rev-vdW-DF2 run on CH₃CH(CH₂)NCHCNC(CH₃)CH₃/CoSi₂(110) with mixed Co/Si termination finished: nearest surface Si distance from adsorbate C = 1.91 Å, nearest surface Si distance from adsorbate N = 1.83 Å, nearest surface Co distance from adsorbate N = 1.96 Å, longest C-C bond length in the adsorbate = 1.55 Å, maximum C-N bond length within the adsorbate = 1.52 Å